{"compound": "ordered In0.5Al0.5P", "space_group": "P-4m2", "system": "interstitial O atom", "method": "HSE", "remark": "a lower state may be missing; this method missed its lab check", "(0/-2) thermodynamic transition level above the valence band edge [eV]": 1.75, "(0/-2) thermodynamic transition level below the conduction band edge [eV]": 0.52}
{"compound": "(Be, O)-codoped Al0.75Sc0.25N in the layered hexagonal structure (buckling fixed at zero, 8.33% cation and 8.33% anion substitution, respectively)", "system": "stress-free, one quasi-random Al32Sc12Be4N44O4 cell", "method": "r²SCAN", "remark": "not checked against measurements", "total energy relative to the wurtzite structure [meV per formula unit]": 128.4}
{"compound": "gaseous nBuNH2", "system": "name: butylamine", "method": "binary-encounter-Bethe (BEB) theory on G0W0 levels//ωB97X-D3(BJ)", "remark": "not checked against measurements", "total EI cross section (70 eV) [Å²]": 14.5, "total EI cross section (100 eV) [Å²]": 14.1, "total EI cross section (200 eV) [Å²]": 11.2, "total EI cross section (500 eV) [Å²]": 6.53, "total EI cross section (1000 eV) [Å²]": 3.95}
{"compound": "amorphous HfO2 surface carrying 6.7 × 10¹⁴ OH/cm²", "system": "band of the O-H stretch of hydrogen-bonded OH bonded to two Hf (one mode per cell) at the reacting site after the step O-H* + SiMe3(NMe2) → O-SiMe3* + HNMe2, 1.2 nm² cell", "method": "r²SCAN+rVV10", "remark": "such values missed their lab check in r2SCAN+rVV10; one small patch, and a learned potential made the glass; the product may have lower forms", "harmonic vibrational frequency [cm⁻¹]": 3449, "harmonic wavenumber after deuteration (H → D) [cm⁻¹]": 2513}
{"compound": "gas-phase reaction Ni(acac)2 + HCOOH → Ni(HCOO)(acac) + Hacac", "system": "Hacac: acetylacetone (enol), acac: acetylacetonate", "method": "PBE0-D3(BJ)//ωB97X-D3(BJ) (ωB97X-V for some structures)", "remark": "the same calculation in ωB97M-V missed its lab check on activation energies; the saddle lies below the separated products; a ground state's spin is unsure", "activation enthalpy ΔH‡ at 298 K for the triplet pathway from isolated reactants [kJ/mol]": 1.9}
{"compound": "reaction [Sc(C2H5NO2)(OH)(H2O)4]²⁺ + C2H4NO2⁻ ⇌ [Sc(C2H4NO2)2(H2O)3]⁺ + 2 H2O in aqueous solution", "system": "ligand, in any protonation state: glycinate", "method": "r²SCAN-D4/SMD//B3LYP-D4 with no outer waters", "remark": "the same calculation in ωB97M-V/SMD missed its lab check; the method's mean absolute error on like measurements is 10.1 log units", "base-10 logarithm of the binding constant K at 25 °C": 10.5}
{"compound": "cuprite copper(I) oxide", "system": "Zn-Zn pair (Zn_Cu–Zn_Cu), in its lowest form at each charge", "method": "DD-r²SCAN", "remark": "not checked against measurements", "relaxation volume ΔV_rel of the +1 charge state, Fermi energy at the valence band edge [Å³]": 4.6, "ΔV_rel (q = +1, E_F = E_C) [Å³]": 7.9}
{"compound": "an O vacancy near the interface of amorphous Al2O3 on amorphous SiO2", "system": "6.1 Å into the amorphous SiO2 from interface 1, total charge 0, reaction: among the atoms of Si-Si + a free H atom, a step that forms Si-H", "method": "RPBE", "remark": "one path at one site in one model; may include a change elsewhere in the stack; not checked against measurements", "final-state energy relative to the neutral site and a free H atom [eV]": -3.03}
{"compound": "a-InGaZnO (In:Ga:Zn = 1:1:2)", "system": "O atom (bonded to 1 In and 2 Zn; to 2 In and 2 Zn without the defect; 3.66 Å from the defect) at an O vacancy (charge +2; the missing O was bonded to 2 In and 2 Zn; nearest metals Zn at 2.3 Å, In at 2.3 Å, In at 2.4 Å, Zn at 2.9 Å and Zn at 3.2 Å)", "method": "HSE06 on r²SCAN geometries", "remark": "such values missed their lab check; a learned potential made the glass; includes a lasting rearrangement of the glass", "¹⁷O quadrupolar coupling constant C_Q [MHz]": -2.99}
{"compound": "metathesis reaction IrF6 + GeH4 → IrHF5 + GeH3F in the gas phase", "method": "PW6B95-D3(BJ)//ωB97X-D3(BJ)", "remark": "not checked against measurements; strong spin-orbit coupling is left out", "H(products) − H(reactants) at 298 K [kJ/mol]": -66.0}
{"compound": "gas-phase dissociation LaH(OEt)2 → LaH(OEt) + OEt", "method": "PBE0-D3(BJ)//ωB97X-D3(BJ)", "remark": "not checked against measurements; a structure keeps a stray imaginary mode", "bond cleavage energy at 0 K [eV]": 4.55}
{"compound": "a-GaZnO (Ga:Zn = 1:5)", "system": "O atom (bonded to 1 Ga and 3 Zn; to 1 Ga and 2 Zn without the defect; 3.80 Å from the defect) at interstitial H (charge +1; as a hydroxyl; nearest metals Zn at 2.4 Å, Zn at 2.5 Å, Zn at 2.5 Å, Zn at 2.6 Å and Zn at 2.6 Å)", "method": "r²SCAN", "remark": "not checked against measurements; a learned potential made the glass; without the cell's charged background, about 0.2 eV higher per unit of positive charge; with the core hole its sign may differ", "initial-state ΔBE(O 1s) vs. the O mean in the defect-free film [eV]": 0.24, "O 1s BE shift (initial state only, same atom, defective minus pristine) [eV]": 0.63}
{"compound": "α-cristobalite SiO2(101) with 4.9 single silanols per nm²", "system": "band of the Si-O stretch of OH bonded to Si (mixed with the motion of the slab's own bonds; bend of OH bonded to Si; the higher in wavenumber of 2 such; 5 modes per cell) at the reacting site before the step Sn-O-H* + HfCl4 → Sn-O-HfCl3* + HCl (earlier: SnCl4 binds at O-H and loses Cl as HCl, then H2O replaces the grafted group's Cl with OH, releasing HCl (three times)), 1.6 nm² cell", "method": "r²SCAN+rVV10", "remark": "such values missed their lab check in r2SCAN+rVV10", "intensity-weighted mean harmonic frequency [cm⁻¹]": 977, "harmonic wavenumber after deuteration (H → D) [cm⁻¹]": 904}
{"compound": "palladium at the coincidence-site-lattice interface between copper (111) and tantalum-terminated rock-salt TaN(111)", "system": "substituting on the most compressed Cu site, one solute atom per 0.72 nm², matched at 13:9 surface cells, rotated by 13.9°, TaN strained by -2.3% and -2.3%", "method": "r²SCAN", "remark": "not checked against measurements; an idealized interface, with no sites tried inside the TaN; the partner has distorted; the solute relaxes over 1 Å off that site", "E_seg relative to a substitutional site in bulk Cu (negative if bound) [eV]": 0.31}
{"compound": "ordered Hf0.5Zr0.5O2", "space_group": "Pc", "system": "Y-Y pair (Y_Zr–Y_Zr), polar orthorhombic phase, Hf and Zr in alternate (001) planes, charge 0, atom: Y with 8 O at 2.11 to 2.91 Å, part of the defect", "method": "r²SCAN ΔSCF", "remark": "such values missed their lab check, which had only other elements", "Y 3d binding energy minus that of yttrium substituting for hafnium in charge state -1 [eV]": 0.29, "initial-state Y 3d binding-energy shift with respect to the Y_Hf defect with charge -1 [eV]": 0.29, "final-state screening term in ΔE_B(Y 3d) relative to Y_Hf(q = -1) [eV]": 0.00}
{"compound": "reaction Ni(tmeda)Cl2* → NiCl2* + tmeda* on Al/Ni-terminated NiAl(110) precovered with 3.0 CH3CH(CH2)CH3 per nm²", "system": "1.64 nm² cell, tmeda: tetramethylethylenediamine", "method": "r²SCAN+rVV10//rev-vdW-DF2", "remark": "the same calculation in rev-vdW-DF2 missed its lab check on clean surfaces' barriers; the path may rise further; any barrier to entering the layer is left out; only an estimate, as no saddle converged; may be bound too weakly, as this method favours another spin", "apparent activation energy relative to the gas-phase reactant [eV]": -0.49}
{"compound": "the aqueous cleavage of the Si-C bond of Si(OH)3-CH3 (a cluster model of a low-k organosilicate) by OH⁻", "system": "2 further explicit waters, etchant at 1 mol/L, associative path", "method": "ωB97M-V/SMD//B3LYP-D4", "remark": "this method missed its lab check; B3LYP-D4 and ωB97M-V disagree, so the saddle may be misplaced", "gas-phase electronic contribution to ΔG‡ at 25 °C [kJ/mol]": 118.6, "continuum solvation correction ΔΔG_solv to the free-energy barrier at 25 °C [kJ/mol]": 10.5, "ZPE correction to the activation free energy at 25 °C [kJ/mol]": -7.5, "thermal contribution to the activation enthalpy (excluding zero-point energy) at 25 °C [kJ/mol]": -0.6, "−TΔS‡ at 25 °C [kJ/mol]": 1.5}
{"compound": "HF-modified Ge(100) (6.3 HF nm⁻² added to the bare p(2×2) buckled-dimer surface)", "system": "recoil ejection of HF from the surface, kick along the outward normal to the group HF as a whole, which has no covalent bonds to the surface and whose F is outermost, 1.28 nm² cell at 0 K", "method": "r²SCAN molecular dynamics", "remark": "not checked against measurements; may be off, as the trajectory didn't conserve energy well", "estimated outward translational kinetic energy of emitted HF far from the surface, given a recoil of 1.415 eV [eV]": 0.14}
{"compound": "(CH3)3CNH2 adsorbed on Mo(110) precovered with 2.3 acac per nm²", "system": "1.75 nm² cell, acac: acetylacetonate", "method": "r²SCAN+rVV10//rev-vdW-DF2", "remark": "the same calculation in rev-vdW-DF2 missed its lab check on clean surfaces; the layer has a lower arrangement that the search missed", "surface binding energy of the adsorbate, E_b (negative if bound) [eV]": -1.06}
{"compound": "F_O in amorphous In-Zn oxide (In:Zn = 2:1)", "system": "at an O site originally bonded to In at 2.05 Å, In at 2.11 Å, In at 2.13 Å", "method": "DD-PBE0", "remark": "a learned potential made the glass; not checked against measurements; one site in one model; includes a lasting rearrangement of the glass", "Fermi level, counted upwards from the conduction band minimum, at which the ion takes two electrons and parts into a neutral O vacancy and a distant ion (charge +1) [eV]": 0.50}
{"compound": "the reaction Ta(CH3)(NH)Cl2* → Ta(CH3)Cl2* + NH* on N-terminated ε-TaN(10-11)", "method": "rev-vdW-DF2", "remark": "this method puts whole depositions too far uphill", "ΔE_rxn (species adsorbed separately) [eV]": 0.09}
{"compound": "a-GaZnO (Ga:Zn = 5:1)", "system": "Zn atom (bonded to 4 O; to 3 O without the defect; 3.86 Å from the defect) at an O vacancy holding one H (charge -1; as H on metal; the missing O was bonded to 3 Ga; nearest metals Ga at 1.5 Å, Ga at 1.5 Å, Ga at 1.8 Å, Ga at 3.3 Å and Ga at 3.5 Å)", "method": "r²SCAN", "remark": "not checked against measurements; a learned potential made the glass; metals trap two of the electrons; without the cell's charged background, about 0.2 eV higher per unit of positive charge; with the core hole its sign may differ", "initial-state ΔBE(Zn 1s) vs. the Zn mean in the defect-free film [eV]": 0.05, "Zn 1s BE shift (initial state only, same atom, defective minus pristine) [eV]": -0.16}
{"compound": "elementary step HI_ad → H_ad + I_ad on the Ru(0001) surface in the presence of 2.0 coadsorbed CH2CHCHCH2 per nm²", "system": "1.02 nm² cell", "method": "harmonic transition-state theory on rev-vdW-DF2", "remark": "this method missed its lab check on clean surfaces' barriers", "log10 k_fwd (s⁻¹) at 200 °C": 11.6, "log10 k_fwd (s⁻¹) at 300 °C": 11.9, "log10 k_fwd (s⁻¹) at 400 °C": 12.0, "common logarithm of the rate constant of the back reaction in s⁻¹ per site, at 300 °C and unit coverages": -8.4}
{"compound": "cristobalite-like germanium diselenide", "space_group": "I-42d", "system": "Ir substitutional on Ge, in the growth that favours it most, with chemical potentials relative to the elements of -1.35 eV for Ir and -0.9 eV for Ge", "method": "r²SCAN+rVV10 with HSE06 band edges", "remark": "not checked against measurements", "energy of formation for net charge +2 with the electron chemical potential at the VBM [eV]": 1.71, "energy of formation for net charge +1 with the electron chemical potential at the VBM [eV]": 1.67, "energy of formation for net charge 0 with the electron chemical potential at the VBM [eV]": 2.38, "energy of formation for net charge -1 with the electron chemical potential at the VBM [eV]": 3.62, "energy of formation for net charge -2 with the electron chemical potential at the VBM [eV]": 5.45, "energy of formation for net charge -3 with the electron chemical potential at the VBM [eV]": 7.43}